Calculated properties

Formula; Space group; Case; Functional; Result
wurtzite SiC; -; -3% [0001] uniaxial strain; DFT (PBEsol); "strain energy Es 16.23 meV/atom; σ_uniaxial (tensile > 0) -16.61 GPa"
Ruddlesden-Popper Ba2SnO4; No. 139; (001) in-plane biaxial strain of +1.6%, no out-of-plane cell relaxation; rigid-ion Morse (force field); "strain energy Es 6.134 meV/atom; mean in-plane stress σ∥ (positive = tensile) 3.584 GPa"
FePd2Cu; P4/mmm; -1.5% uniaxial strain along [001]; EAM (force field); "strain energy Es 0.452 meV/atom; σ_uniaxial (tensile > 0) -0.677 GPa"
V2MoO8; Cmm2; -1.5% uniaxial strain along [010]; MACE-MPA-0 (machine-learned potential); "strain energy Es 1.697 meV/atom; σ_uniaxial (tensile > 0) -2.486 GPa"
zincblende AlAs; No. 216; -3% [110] uniaxial strain; DFT (PBEsol); "strain energy Es 7.118 meV/atom; σ_uniaxial (tensile > 0) -3.369 GPa"
AlB2P2As; I-4m2; +1.5% biaxial strain in the (100) plane; r2SCAN meta-GGA; "strain energy Es 6.420 meV/atom; mean in-plane stress σ∥ (positive = tensile) 4.514 GPa"
MgCN2; R-3m; -2.4% uniaxial strain along [11-20]; r2SCAN meta-GGA; "strain energy Es 3.015 meV/atom; σ_uniaxial (tensile > 0) -3.496 GPa"
Bi2OS2; No. 129; (110) in-plane biaxial strain of -1.5%; MACE-MPA-0+D3(BJ) (machine-learned potential); "strain energy Es 5.102 meV/atom; mean in-plane stress σ∥ (positive = tensile) -2.618 GPa"